DFT results

Within ωB97M-V//ωB97X-D3(BJ), the reaction of BBr3 with N2H4 to form BBr2NHNH2 and HBr in the gas phase is found to have a ΔH of reaction at 298 K of -81.5 kJ/mol, a Gibbs free energy of reaction at 100 °C and 1 bar of -78.6 kJ/mol, a Gibbs free energy of reaction at 200 °C and 1 bar of -78.1 kJ/mol, a Gibbs free energy of reaction at 300 °C and 1 bar of -77.6 kJ/mol and a Gibbs free energy of reaction at 400 °C and 1 bar of -77.3 kJ/mol. the gas-phase reaction SiI3OC(CH3)(CHC(CH3)(O)) → SiIOC(CH3)(CHC(CH3)(O)) + I2 was studied in ωB97M-V//PBE0-D3(BJ) (remark: not checked against measurements), where its molar reaction enthalpy at 298 K equals 176.5 kJ/mol. the gas-phase reaction AlH2Cl → AlCl + H2 was studied in ωB97M-V//PBE0-D3(BJ) (remark: not checked against measurements), where its molar reaction enthalpy at 298 K equals 60.3 kJ/mol. Within ωB97M(2)//PBE0-D3(BJ), the gas-phase reaction Al(N(CH3)2)2(CH3) → Al(N(CH3)2)(CH3N)(CH3) + CH3 (remark: not checked against measurements) is found to have a molar reaction enthalpy at 298 K of 367.8 kJ/mol. the gas-phase reaction cyclo[C(CH2CH3)(SiCl3)CHCHCHCH] → cyclo[C(CHCH3)CHCHCHCH] + SiHCl3 was studied in ωB97M-V//PBE0-D3(BJ) (remark: not checked against measurements), where its molar reaction enthalpy at 298 K equals 124.5 kJ/mol. the ligand redistribution TaBr5(g) + SiCl4(g) → TaBr4Cl(g) + SiBrCl3(g) was studied in r2SCAN-D4//ωB97X-D3(BJ) (remark: not checked against measurements), where its ΔH of reaction at 298 K equals 3.4 kJ/mol. the reaction of AlF3 with HCl to form AlClF2 and HF in the gas phase was studied in PW6B95-D3(BJ)//ωB97X-D3(BJ), where its ΔH of reaction at 298 K equals 23.4 kJ/mol. the gas-phase abstraction MoO2Cl2 + H → MoO2Cl + HCl was studied in r2SCAN-D4//ωB97X-D3(BJ) (remark: the same calculation in ωB97M-V missed its lab check on transition metals' reaction enthalpies), where its ΔH of reaction at 298 K equals 2.4 kJ/mol. the gas-phase ligand exchange Rh(CH2CHCHCH2)Cp + Al(CH3)3 → Rh(CH2CHCHCH2)(CH3) + Al(CH3)2Cp was studied in r2SCAN-D4//ωB97X-D3(BJ) (remark: not checked against measurements), where its ΔH of reaction at 298 K equals 182.8 kJ/mol. the gas-phase ligand exchange Nb(CH3)3Cl2 + AlH3 → NbH(CH3)2Cl2 + AlH2(CH3) was studied in CCSD(T)//ωB97X-D3(BJ) (remark: not checked against measurements), where its ΔH of reaction at 298 K equals -8.4 kJ/mol. the gas-phase ligand exchange Si(CH3)3(N(CH3)2) + BH3 → SiH(CH3)3 + BH2N(CH3)2 was studied in CCSD(T)//ωB97X-D3(BJ) (remark: not checked against measurements), where its ΔH of reaction at 298 K equals -109.7 kJ/mol. Within ωB97M-V//ωB97X-D3(BJ), the gas-phase protolysis Ru(C2H5)Cp(CO)2 + HCOOH → Ru(C2H5)(HCOO)(CO)2 + CpH (remark: this method missed its lab check on transition metals' reaction enthalpies) is found to have a ΔH of reaction at 298 K of 93.8 kJ/mol, a Gibbs free energy of reaction at 100 °C and 1 bar of 91.9 kJ/mol, a Gibbs free energy of reaction at 200 °C and 1 bar of 91.2 kJ/mol, a Gibbs free energy of reaction at 300 °C and 1 bar of 90.5 kJ/mol and a Gibbs free energy of reaction at 400 °C and 1 bar of 89.8 kJ/mol. the gas-phase reaction Rh(EtCp)(cod) → RhH(cod) + cyclo[C(CHCH3)CHCHCHCH] (cod: 1,5-cyclooctadiene) was studied in PBE0-D3(BJ) (remark: not checked against measurements), where its molar reaction enthalpy at 298 K equals 320.5 kJ/mol and its reaction entropy at 298 K and 1 bar equals 206 J/(mol K). the gas-phase reaction SiI4 → SiI2 + I2 was studied in ωB97M(2)//PBE0-D3(BJ) (remark: not checked against measurements), where its molar reaction enthalpy at 298 K equals 280.5 kJ/mol. Within PBE0-D3(BJ)//ωB97X-D3(BJ), the gas-phase reaction Zr(N(CH3)2)4 + Si(OH)(NH2)3 → Zr(OSi(NH2)3)(N(CH3)2)3 + HN(CH3)2 (second reactant: a molecular model of a silanol on nitride; surface modeled: silicon nitride) (remark: not checked against measurements; the new group bends back onto the metal, which a surface may not allow) is found to have a ΔH of reaction at 298 K of -84.8 kJ/mol. the gas-phase reaction Al(dmap)(CH3)2 → Al(dmap) + C2H6 (dmap: 1-dimethylamino-2-propoxide) was studied in r2SCAN+rVV10//PBE0-D3(BJ) (remark: not checked against measurements), where its molar reaction enthalpy at 298 K equals 185.1 kJ/mol. Within CCSD(T)//ωB97X-D3(BJ), the gas-phase abstraction ZnCl2 + SiH3 → ZnCl + SiH3Cl is found to have a ΔH of reaction at 298 K of -13.4 kJ/mol. Within ωB97M-V//ωB97X-D3(BJ), the abstraction reaction RhH(CO)4 + H → Rh(CO)4 + H2 in the gas phase (remark: this method missed its lab check on transition metals' reaction enthalpies) is found to have a ΔH of reaction at 298 K of -143.1 kJ/mol, a Gibbs free energy of reaction at 100 °C and 1 bar of -151.1 kJ/mol, a Gibbs free energy of reaction at 200 °C and 1 bar of -153.2 kJ/mol, a Gibbs free energy of reaction at 300 °C and 1 bar of -155.2 kJ/mol and a Gibbs free energy of reaction at 400 °C and 1 bar of -157.1 kJ/mol. Within ωB97M-V//ωB97X-D3(BJ), the reaction of Rh(CH2CHCH2)3 with HCl to form Rh(CH2CHCH2)2Cl and CH3CHCH2 in the gas phase (remark: this method missed its lab check on transition metals' reaction enthalpies) is found to have a ΔH of reaction at 298 K of -41.4 kJ/mol, a Gibbs free energy of reaction at 100 °C and 1 bar of -62.5 kJ/mol, a Gibbs free energy of reaction at 200 °C and 1 bar of -67.4 kJ/mol, a Gibbs free energy of reaction at 300 °C and 1 bar of -72.0 kJ/mol and a Gibbs free energy of reaction at 400 °C and 1 bar of -76.4 kJ/mol. the gas-phase ligand exchange IrF6 + Al(CH3)2Cl → IrClF5 + Al(CH3)2F was studied in PBE0-D3(BJ)//ωB97X-D3(BJ) (remark: not checked against measurements; strong spin-orbit coupling is left out), where its ΔH of reaction at 298 K equals -57.4 kJ/mol. Within ωB97M-V//PBE0-D3(BJ), the gas-phase reaction C6H6 → cyclo[CCHCHCHCHCH] + H is found to have a molar reaction enthalpy at 298 K of 474.0 kJ/mol. Within ωB97M(2)//PBE0-D3(BJ), the gas-phase reaction Si(vinyl)F3 → SiHF3 + C2H2 (remark: not checked against measurements) is found to have an enthalpy change of the reaction at 298 K of 183.9 kJ/mol. the gas-phase reaction SiH3Me → SiHMe + H2 was studied in CCSD(T)//PBE0-D3(BJ), where its enthalpy change of the reaction at 298 K equals 234.8 kJ/mol. the gas-phase reaction Ir(EtCp)(CO)2 + H2 → IrH(CO)2 + EtCpH was studied in r2SCAN-D4//PBE0-D3(BJ) (remark: not checked against measurements), where its enthalpy change of the reaction at 298 K equals 202.5 kJ/mol. Within r2SCAN-D4//ωB97X-D3(BJ), the gas-phase protolysis Sc(N(CH3)2)3 + HCl → Sc(N(CH3)2)2Cl + HN(CH3)2 (remark: the same calculation in ωB97M-V missed its lab check on transition metals' reaction enthalpies) is found to have a ΔH of reaction at 298 K of -129.9 kJ/mol. the gas-phase reaction Si(CH3)3(N(CH3)2) + cyclo[OSiH2OSiH2OSiH2] → Si(CH3)3(OSiH2OSiH2OSiH2N(CH3)2) (second reactant: a molecular model of a siloxane ring of three Si; surface modeled: silica) was studied in ωB97M-V//ωB97X-D3(BJ) (remark: not checked against measurements), where its ΔH of reaction at 298 K equals -52.5 kJ/mol, its Gibbs free energy of reaction at 100 °C and 1 bar equals 7.1 kJ/mol, its Gibbs free energy of reaction at 200 °C and 1 bar equals 24.3 kJ/mol, its Gibbs free energy of reaction at 300 °C and 1 bar equals 41.4 kJ/mol and its Gibbs free energy of reaction at 400 °C and 1 bar equals 58.5 kJ/mol. Within ωB97M(2)//PBE0-D3(BJ), the gas-phase reaction SiH3OCH(CH3)2 → SiH2OCH(CH3)2 + H (remark: not checked against measurements) is found to have a molar reaction enthalpy at 298 K of 386.9 kJ/mol. the gas-phase reaction ZnMe(NHiPr) → ZnHMe + HN=CMe2 was studied in PBE0-D3(BJ) (remark: not checked against measurements), where its enthalpy change of the reaction at 298 K equals 100.3 kJ/mol and its reaction entropy at 298 K and 1 bar equals 137 J/(mol K). the gas-phase reaction Mg(Me-amd)2 + H2O → Mg(OH)(Me-amd) + HMe-amd (Me-amd: N,N'-dimethylacetamidinato) was studied in r2SCAN-D4//PBE0-D3(BJ) (remark: not checked against measurements), where its enthalpy change of the reaction at 298 K equals 51.1 kJ/mol. Within CCSD(T)//PBE0-D3(BJ), the gas-phase reaction In(NMe2)3 + H2O → In(NMe2)2(OH) + HNMe2 (remark: not checked against measurements) is found to have an enthalpy change of the reaction at 298 K of -23.6 kJ/mol. Within PBE0-D3(BJ)//ωB97X-D3(BJ), the oxidative addition reaction Ir(CH2CHCH2)(CO)2 + NH3 → IrH(CH2CHCH2)(NH2)(CO)2 in the gas phase (remark: the same calculation in ωB97M-V missed its lab check on transition metals' reaction enthalpies; a species has a lower, rearranged form) is found to have a ΔH of reaction at 298 K of 46.6 kJ/mol. the gas-phase reaction AlH2(MeCp) → AlH2 + MeCp was studied in CCSD(T)//PBE0-D3(BJ) (remark: not checked against measurements), where its molar reaction enthalpy at 298 K equals 332.7 kJ/mol.